Calculated properties

CoGe in P6/mmm / GGA-PBE / magnetic moment per atom 0.0 μB per atom
KSiO(BO$_{3}$) in P321 / r²SCAN / magnetic moment per atom 0.0 μB per atom